{"formula": "Pb₂MgI₆", "sg": "P3̄1m, trigonal", "xc": "rVV10", "bulk modulus [GPa]": 17}
{"formula": "CsLaS₂", "sg": "P6₃/mmc, hexagonal", "xc": "r2SCAN", "volume [Å³ per atom]": 32.8}
{"formula": "Li₂SnPbSe₃", "sg": "Cm, monoclinic", "xc": "PBEsol", "transverse speed of sound in a polycrystal [km/s]": 1.682, "elastic Debye temperature [K]": 192.6}
{"formula": "AlBNP", "sg": "Pmm2, orthorhombic", "case": "biaxially strained by -1% in the (010) plane", "xc": "PBEsol", "calculated band gap [eV]": 0.00}
{"formula": "CsRb₂BiF₆", "sg": "R3, rhombohedral", "xc": "r2SCAN", "mean electron mass [electron masses]": 1.42}
{"formula": "LiNbO₂", "sg": "P6₃/mmc, hexagonal", "case": "-3% axial strain in the [112̄0] direction", "xc": "r2SCAN+D3(BJ)-ATM", "remark": "without LO-TO splitting", "top optical phonon [cm⁻¹]": 736}
{"formula": "Cs2SrF4", "sg": "I4/mmm", "case": "-0.5% biaxial strain in the (001) plane", "xc": "r2SCAN", "lattice constant a [Å]": 4.711, "lattice constant c [Å]": 14.98, "density [g/cm³]": 4.289, "mean distance to the nearest neighbour [Å]": 2.515, "shortest distance from Cs to its first shell of neighbours [Å]": 2.865, "longest distance from Cs to its first shell of neighbours [Å]": 2.865}
{"formula": "ordered Si₀.₇₅Ge₀.₂₅SSe", "sg": "P1, triclinic", "xc": "rVV10", "energy of formation [eV per atom]": -0.49}